Compound & System & Functional & Remark & Result \\
\hline
gas-phase reaction InBr3(PMe3) → InBr3 + PMe3 & - & a collision-limit estimate on ωB97M(2)//PBE0-D3(BJ) & not checked against measurements & log10 of an upper bound on the high-pressure rate constant in s⁻¹ (200 °C) 2.8; log10 of an upper bound on the high-pressure rate constant in s⁻¹ (300 °C) 5.5; log10 of an upper bound on the high-pressure rate constant in s⁻¹ (400 °C) 7.4 \\
the gas-phase reaction In(nBu)Cl2 → InCl2 + nBu & - & a collision-limit estimate on ωB97M(2)//PBE0-D3(BJ) & not checked against measurements & log10 of an upper bound on the high-pressure rate constant in s⁻¹ (200 °C) -8.9; log10 of an upper bound on the high-pressure rate constant in s⁻¹ (300 °C) -3.8; log10 of an upper bound on the high-pressure rate constant in s⁻¹ (400 °C) -0.3 \\
gas-phase reaction Ga(tBu)3 → Ga(tBu)2 + tBu & - & a collision-limit estimate on PBE0-D3(BJ) & not checked against measurements & log10 of an upper bound on the high-pressure rate constant in s⁻¹ (200 °C) -4.1; log10 of an upper bound on the high-pressure rate constant in s⁻¹ (300 °C) 0.3; log10 of an upper bound on the high-pressure rate constant in s⁻¹ (400 °C) 3.4 \\
gas-phase reaction [GaCl2(OtBu)]2 → 2 GaCl2(OtBu) & - & a collision-limit estimate on CCSD(T)//PBE0-D3(BJ) & not checked against measurements & log10 of an upper bound on the high-pressure rate constant in s⁻¹ (200 °C) -6.8; log10 of an upper bound on the high-pressure rate constant in s⁻¹ (300 °C) -1.9; log10 of an upper bound on the high-pressure rate constant in s⁻¹ (400 °C) 1.5 \\
gas-phase reaction YI → Y + I & - & a collision-limit estimate on PBE0-D3(BJ) & not checked against measurements & log10 of an upper bound on the high-pressure rate constant in s⁻¹ (200 °C) -24.1; log10 of an upper bound on the high-pressure rate constant in s⁻¹ (300 °C) -17.3; log10 of an upper bound on the high-pressure rate constant in s⁻¹ (400 °C) -12.5 \\
gas-phase reaction W(C6H6)2 → W(C6H6) + C6H6 & - & a collision-limit estimate on CCSD(T)//PBE0-D3(BJ) & not checked against measurements; a ground state's spin is unsure & log10 of an upper bound on the high-pressure rate constant in s⁻¹ (200 °C) -24.4; log10 of an upper bound on the high-pressure rate constant in s⁻¹ (300 °C) -16.7; log10 of an upper bound on the high-pressure rate constant in s⁻¹ (400 °C) -11.3 \\
gas-phase reaction Rh(hfac)3 → Rh(hfac)2 + hfac & hfac: hexafluoroacetylacetonato & a collision-limit estimate on r2SCAN-D4//PBE0-D3(BJ) & not checked against measurements & log10 of an upper bound on the high-pressure rate constant in s⁻¹ (200 °C) -14.2; log10 of an upper bound on the high-pressure rate constant in s⁻¹ (300 °C) -7.8; log10 of an upper bound on the high-pressure rate constant in s⁻¹ (400 °C) -3.2 \\
the gas-phase reaction BH2(NH2) → BH(NH2) + H & - & a collision-limit estimate on ωB97M(2)//PBE0-D3(BJ) & not checked against measurements & log10 of an upper bound on the high-pressure rate constant in s⁻¹ (200 °C) -32.1; log10 of an upper bound on the high-pressure rate constant in s⁻¹ (300 °C) -23.5; log10 of an upper bound on the high-pressure rate constant in s⁻¹ (400 °C) -17.4 \\
gas-phase reaction NiCl2(thf) → NiCl2 + THF & thf: tetrahydrofuran & a collision-limit estimate on ωB97M(2)//PBE0-D3(BJ) & not checked against measurements & log10 of an upper bound on the high-pressure rate constant in s⁻¹ (200 °C) 6.1; log10 of an upper bound on the high-pressure rate constant in s⁻¹ (300 °C) 8.0; log10 of an upper bound on the high-pressure rate constant in s⁻¹ (400 °C) 9.3 \\
gas-phase reaction InBr3(SMe2) → InBr3 + Me2S & - & a collision-limit estimate on ωB97M-V//PBE0-D3(BJ) & not checked against measurements & log10 of an upper bound on the high-pressure rate constant in s⁻¹ (200 °C) 6.6; log10 of an upper bound on the high-pressure rate constant in s⁻¹ (300 °C) 8.6; log10 of an upper bound on the high-pressure rate constant in s⁻¹ (400 °C) 10.0 \\
gas-phase reaction SnF4(NMe3) → SnF4 + NMe3 & - & a collision-limit estimate on CCSD(T)//PBE0-D3(BJ) & not checked against measurements & log10 of an upper bound on the high-pressure rate constant in s⁻¹ (200 °C) 2.6; log10 of an upper bound on the high-pressure rate constant in s⁻¹ (300 °C) 5.4; log10 of an upper bound on the high-pressure rate constant in s⁻¹ (400 °C) 7.3 \\
gas-phase reaction W(CO)5(SMe2) → W(CO)5 + Me2S & - & a collision-limit estimate on r2SCAN-D4//PBE0-D3(BJ) & not checked against measurements & log10 of an upper bound on the high-pressure rate constant in s⁻¹ (200 °C) 1.5; log10 of an upper bound on the high-pressure rate constant in s⁻¹ (300 °C) 4.5; log10 of an upper bound on the high-pressure rate constant in s⁻¹ (400 °C) 6.6 \\
the gas-phase reaction ZnH(NH2) → ZnH + NH2 & - & a collision-limit estimate on PBE0-D3(BJ) & not checked against measurements & log10 of an upper bound on the high-pressure rate constant in s⁻¹ (200 °C) -20.6; log10 of an upper bound on the high-pressure rate constant in s⁻¹ (300 °C) -14.0; log10 of an upper bound on the high-pressure rate constant in s⁻¹ (400 °C) -9.4 \\
gas-phase reaction Mg(SiH3)Cl → MgCl + SiH3 & - & a collision-limit estimate on ωB97M(2)//PBE0-D3(BJ) & not checked against measurements & log10 of an upper bound on the high-pressure rate constant in s⁻¹ (200 °C) -8.9; log10 of an upper bound on the high-pressure rate constant in s⁻¹ (300 °C) -4.3; log10 of an upper bound on the high-pressure rate constant in s⁻¹ (400 °C) -1.1 \\
gas-phase reaction WF4Cl2 → WF3Cl2 + F & - & a collision-limit estimate on ωB97M-V//PBE0-D3(BJ) & not checked against measurements & log10 of an upper bound on the high-pressure rate constant in s⁻¹ (200 °C) -26.5; log10 of an upper bound on the high-pressure rate constant in s⁻¹ (300 °C) -18.7; log10 of an upper bound on the high-pressure rate constant in s⁻¹ (400 °C) -13.2 \\
gas-phase reaction Zn(iPr)2 → Zn(iPr) + iPr & - & a collision-limit estimate on r2SCAN-D4//PBE0-D3(BJ) & not checked against measurements & log10 of an upper bound on the high-pressure rate constant in s⁻¹ (200 °C) -4.5; log10 of an upper bound on the high-pressure rate constant in s⁻¹ (300 °C) -0.2; log10 of an upper bound on the high-pressure rate constant in s⁻¹ (400 °C) 2.8 \\
gas-phase reaction Zn(acac)2(PMe3) → Zn(acac)2 + PMe3 & acac: acetylacetonato & a collision-limit estimate on ωB97M-V//PBE0-D3(BJ) & not checked against measurements; at the collision or kT/h limit & log10 of an upper bound on the high-pressure rate constant in s⁻¹ (300 °C) 13.1 \\
gas-phase reaction GaCl2(OiPr) → GaCl2 + OiPr & - & a collision-limit estimate on CCSD(T)//PBE0-D3(BJ) & not checked against measurements & log10 of an upper bound on the high-pressure rate constant in s⁻¹ (200 °C) -22.7; log10 of an upper bound on the high-pressure rate constant in s⁻¹ (300 °C) -15.3; log10 of an upper bound on the high-pressure rate constant in s⁻¹ (400 °C) -10.1 \\
gas-phase reaction V(NtBu)(OiPr)3 → V(NtBu)(OiPr)2 + OiPr & - & a collision-limit estimate on PBE0-D3(BJ) & not checked against measurements & log10 of an upper bound on the high-pressure rate constant in s⁻¹ (200 °C) -16.6; log10 of an upper bound on the high-pressure rate constant in s⁻¹ (300 °C) -10.0; log10 of an upper bound on the high-pressure rate constant in s⁻¹ (400 °C) -5.3 \\
gas-phase reaction Co(CO)2(NO)(N2) → Co(CO)(NO)(N2) + CO & - & a collision-limit estimate on PBE0-D3(BJ) & not checked against measurements; the functionals disagree widely & log10 of an upper bound on the high-pressure rate constant in s⁻¹ (200 °C) 3.5; log10 of an upper bound on the high-pressure rate constant in s⁻¹ (300 °C) 6.1; log10 of an upper bound on the high-pressure rate constant in s⁻¹ (400 °C) 7.9 \\
gas-phase reaction In(CH2tBu)Cl2 → InCl2 + CH2tBu & - & a collision-limit estimate on r2SCAN-D4//PBE0-D3(BJ) & not checked against measurements & log10 of an upper bound on the high-pressure rate constant in s⁻¹ (200 °C) -5.5; log10 of an upper bound on the high-pressure rate constant in s⁻¹ (300 °C) -1.0; log10 of an upper bound on the high-pressure rate constant in s⁻¹ (400 °C) 2.2 \\
the gas-phase reaction PtCp2 → PtCp + Cp & - & a collision-limit estimate on CCSD(T)//PBE0-D3(BJ) & not checked against measurements & log10 of an upper bound on the high-pressure rate constant in s⁻¹ (200 °C) -16.8; log10 of an upper bound on the high-pressure rate constant in s⁻¹ (300 °C) -10.2; log10 of an upper bound on the high-pressure rate constant in s⁻¹ (400 °C) -5.6 \\
gas-phase reaction [La(OSiMe3)3]2 → 2 La(OSiMe3)3 & - & a collision-limit estimate on ωB97M(2)//PBE0-D3(BJ) & not checked against measurements & log10 of an upper bound on the high-pressure rate constant in s⁻¹ (200 °C) -7.3; log10 of an upper bound on the high-pressure rate constant in s⁻¹ (300 °C) -2.2; log10 of an upper bound on the high-pressure rate constant in s⁻¹ (400 °C) 1.3 \\
the gas-phase reaction Co(dmae)2 → Co(dmae) + dmae & dmae: 2-dimethylaminoethoxo & a collision-limit estimate on r2SCAN-D4//PBE0-D3(BJ) & not checked against measurements & log10 of an upper bound on the high-pressure rate constant in s⁻¹ (200 °C) -28.5; log10 of an upper bound on the high-pressure rate constant in s⁻¹ (300 °C) -19.6; log10 of an upper bound on the high-pressure rate constant in s⁻¹ (400 °C) -13.4 \\
gas-phase reaction As(nPr)3 → As(nPr)2 + nPr & - & a collision-limit estimate on ωB97M(2)//PBE0-D3(BJ) & not checked against measurements & log10 of an upper bound on the high-pressure rate constant in s⁻¹ (200 °C) -9.3; log10 of an upper bound on the high-pressure rate constant in s⁻¹ (300 °C) -4.0; log10 of an upper bound on the high-pressure rate constant in s⁻¹ (400 °C) -0.3 \\
the gas-phase reaction [AlH2Cl]2 → 2 AlH2Cl & - & a collision-limit estimate on r2SCAN-D4//PBE0-D3(BJ) & not checked against measurements & log10 of an upper bound on the high-pressure rate constant in s⁻¹ (200 °C) 2.6; log10 of an upper bound on the high-pressure rate constant in s⁻¹ (300 °C) 5.1; log10 of an upper bound on the high-pressure rate constant in s⁻¹ (400 °C) 6.9 \\
gas-phase reaction TiEt(OMe)3 → Ti(OMe)3 + Et & - & a collision-limit estimate on ωB97M-V//PBE0-D3(BJ) & not checked against measurements & log10 of an upper bound on the high-pressure rate constant in s⁻¹ (200 °C) -2.2; log10 of an upper bound on the high-pressure rate constant in s⁻¹ (300 °C) 1.9; log10 of an upper bound on the high-pressure rate constant in s⁻¹ (400 °C) 4.8 \\
the gas-phase reaction SiF3(OiPr) → SiF3 + OiPr & - & a collision-limit estimate on CCSD(T)//PBE0-D3(BJ) & not checked against measurements & log10 of an upper bound on the high-pressure rate constant in s⁻¹ (200 °C) -40.5; log10 of an upper bound on the high-pressure rate constant in s⁻¹ (300 °C) -30.0; log10 of an upper bound on the high-pressure rate constant in s⁻¹ (400 °C) -22.7 \\
gas-phase reaction SnCl3(NC4H8) → SnCl3 + NC4H8 & NC4H8: pyrrolidino & a collision-limit estimate on r2SCAN-D4//PBE0-D3(BJ) & not checked against measurements & log10 of an upper bound on the high-pressure rate constant in s⁻¹ (200 °C) -3.4; log10 of an upper bound on the high-pressure rate constant in s⁻¹ (300 °C) 0.7; log10 of an upper bound on the high-pressure rate constant in s⁻¹ (400 °C) 3.5 \\
the gas-phase reaction Nb(O)Et3 → Nb(O)Et2 + Et & - & a collision-limit estimate on CCSD(T)//PBE0-D3(BJ) & not checked against measurements & log10 of an upper bound on the high-pressure rate constant in s⁻¹ (200 °C) -10.4; log10 of an upper bound on the high-pressure rate constant in s⁻¹ (300 °C) -5.4; log10 of an upper bound on the high-pressure rate constant in s⁻¹ (400 °C) -1.8 \\
gas-phase reaction TiCl4(SMe2) → TiCl4 + Me2S & - & a collision-limit estimate on CCSD(T)//PBE0-D3(BJ) & not checked against measurements; at the collision or kT/h limit & log10 of an upper bound on the high-pressure rate constant in s⁻¹ (300 °C) 13.1 \\
gas-phase reaction [Al(OSiMe3)3]2 → 2 Al(OSiMe3)3 & - & a collision-limit estimate on PBE0-D3(BJ) & not checked against measurements & log10 of an upper bound on the high-pressure rate constant in s⁻¹ (200 °C) -11.8; log10 of an upper bound on the high-pressure rate constant in s⁻¹ (300 °C) -5.9; log10 of an upper bound on the high-pressure rate constant in s⁻¹ (400 °C) -1.8 \\